Relaxed structures from a DFT study of the etch step *MoCl + *Cl → MoCl2(g) (the Mo is an adatom, and takes Cl from the terrace) on Mo(110) with 3.6 Cl per nm² on its terrace

They can include metastable forms and reference structures, such as a clean host or a free molecule. Learned potentials proposed many of the starting structures, and made any amorphous part.

A slab (Cl3Mo64), relaxed in r2SCAN+rVV10 with the first 32 atoms held:
67
Lattice="10.8912 0 0 -3.6304 10.2683 0 0 0 22.5" pbc="T T F"
Mo 0.908 1.284 6
Mo 3.63 1.284 6
Mo 6.353 1.284 6
Mo 9.076 1.284 6
Mo 0 3.851 6
Mo 2.723 3.851 6
Mo 5.446 3.851 6
Mo 8.168 3.851 6
Mo -0.908 6.418 6
Mo 1.815 6.418 6
Mo 4.538 6.418 6
Mo 7.261 6.418 6
Mo -1.815 8.985 6
Mo 0.908 8.985 6
Mo 3.63 8.985 6
Mo 6.353 8.985 6
Mo 0 0 8.223
Mo 2.723 0 8.223
Mo 5.446 0 8.223
Mo 8.168 0 8.223
Mo -0.908 2.567 8.223
Mo 1.815 2.567 8.223
Mo 4.538 2.567 8.223
Mo 7.261 2.567 8.223
Mo -1.815 5.134 8.223
Mo 0.908 5.134 8.223
Mo 3.63 5.134 8.223
Mo 6.353 5.134 8.223
Mo -2.723 7.701 8.223
Mo 0 7.701 8.223
Mo 2.723 7.701 8.223
Mo 5.446 7.701 8.223
Mo 0.917 1.294 10.447
Mo 6.369 1.29 10.433
Mo 5.443 3.847 10.449
Mo -0.903 6.399 10.435
Mo 1.814 6.435 10.443
Mo 4.536 6.397 10.436
Mo 3.636 1.275 10.459
Mo 9.068 1.27 10.454
Mo 0.001 3.847 10.468
Mo 8.166 3.845 10.45
Mo 2.708 3.851 10.463
Mo 7.257 6.422 10.455
Mo -1.802 8.986 10.46
Mo 0.908 8.989 10.458
Mo 3.64 8.983 10.472
Mo 6.351 8.99 10.462
Mo 2.628 0.047 12.635
Mo 8.08 0.046 12.63
Mo 1.891 2.519 12.626
Mo 4.533 2.593 12.569
Mo 7.288 2.572 12.585
Mo 9.955 2.613 12.592
Mo 3.652 5.131 12.577
Mo 6.356 5.146 12.587
Mo 0.882 5.176 12.625
Mo 9.018 5.175 12.586
Mo 2.775 7.644 12.566
Mo -2.672 7.651 12.568
Mo 0.036 7.665 12.629
Mo 5.46 7.693 12.632
Mo -3.593 10.215 12.601
Mo 1.851 10.242 12.614
Cl 0.563 3.46 14.516
Cl 0.345 9.371 14.515
Cl 5.784 9.395 14.525

A slab (Cl3Mo64), relaxed in r2SCAN+rVV10 with the first 32 atoms held:
67
Lattice="10.8912 0 0 -3.6304 10.2683 0 0 0 22.5" pbc="T T F"
Mo 0.908 1.284 6
Mo 3.63 1.284 6
Mo 6.353 1.284 6
Mo 9.076 1.284 6
Mo 0 3.851 6
Mo 2.723 3.851 6
Mo 5.446 3.851 6
Mo 8.168 3.851 6
Mo -0.908 6.418 6
Mo 1.815 6.418 6
Mo 4.538 6.418 6
Mo 7.261 6.418 6
Mo -1.815 8.985 6
Mo 0.908 8.985 6
Mo 3.63 8.985 6
Mo 6.353 8.985 6
Mo 0 0 8.223
Mo 2.723 0 8.223
Mo 5.446 0 8.223
Mo 8.168 0 8.223
Mo -0.908 2.567 8.223
Mo 1.815 2.567 8.223
Mo 4.538 2.567 8.223
Mo 7.261 2.567 8.223
Mo -1.815 5.134 8.223
Mo 0.908 5.134 8.223
Mo 3.63 5.134 8.223
Mo 6.353 5.134 8.223
Mo -2.723 7.701 8.223
Mo 0 7.701 8.223
Mo 2.723 7.701 8.223
Mo 5.446 7.701 8.223
Mo 0.92 1.3 10.448
Mo 3.629 1.299 10.434
Mo 9.06 1.273 10.446
Mo 5.442 3.846 10.448
Mo 1.815 6.437 10.438
Mo 4.536 6.401 10.442
Mo 7.239 6.409 10.43
Mo 6.354 1.28 10.452
Mo 0.005 3.849 10.464
Mo 8.168 3.847 10.451
Mo 2.712 3.857 10.472
Mo -0.908 6.426 10.465
Mo -1.812 8.99 10.46
Mo 0.897 8.989 10.462
Mo 3.64 8.978 10.464
Mo 6.354 8.981 10.467
Mo 2.657 0.018 12.627
Mo 5.461 -0.001 12.566
Mo 8.1 0.049 12.636
Mo 10.842 0.008 12.573
Mo 1.889 2.497 12.631
Mo 4.536 2.576 12.579
Mo 7.288 2.575 12.587
Mo 9.963 2.61 12.603
Mo 3.65 5.139 12.572
Mo 0.878 5.164 12.627
Mo 6.345 5.157 12.586
Mo 9.003 5.167 12.573
Mo 0.074 7.638 12.641
Mo -2.674 7.668 12.62
Mo 2.71 7.708 12.571
Mo 5.488 7.698 12.62
Cl 0.567 3.443 14.521
Cl -1.236 8.594 14.542
Cl 5.786 9.388 14.542
